First-principles data

Crystal; Symmetry; Case; Method; Volume [Å³/atom]
triclinic Mo2W; P-1, triclinic; pressure: 5 GPa; PET-OMAD-S (machine-learned potential); 15